| Formula | Space group | Case | Method | Result |
|---|---|---|---|---|
| Pb3SnTe4 | C2/m | - | DFT-PBEsol | G_VRH 28.23 GPa; VRH-averaged elastic modulus E 70.10 GPa; Hill-averaged Poisson ratio 0.242; polycrystalline longitudinal sound velocity 3.238 km s⁻¹; isotropic aggregate VS 1.890 km s⁻¹ |
| Ga2S2Se | I41md | - | HISS+SOC | calculated electronic band gap 3.90 eV |
| beta-Ti4Bi2O11 | - | (001)-plane biaxial strain: +1% | DFT-HSE06 | calculated smallest direct gap 3.984 eV; strain energy per atom 2.104 meV per atom; mean biaxial stress (tension positive) 2.768 GPa |
| CoIrMnGe | F-43m | pressure: 12 GPa | PBEsol+SOC | total magnetic moment per atom 1.24 μB per atom |